First-principles data

According to ωB97X-D3(BJ), gas-phase ligand exchange between NbHCl<sub>4</sub> and BH<sub>3</sub> to form NbH<sub>2</sub>Cl<sub>3</sub> and BH<sub>2</sub>Cl has a first reactant's reacting Nb–Cl bond length of 2.25 Å, a Mayer bond order in reactant 1 of the Nb–Cl bond involved in the reaction of 1.14, a Nb Hirshfeld charge (first reactant) of 0.70 e, a d(B–H) of the reacting bond in the second reactant of 1.20 Å, a Mayer bond index for the B-H bond that reacts in the second reactant of 0.98 and a Hirshfeld charge on B in the second reactant of 0.18 e.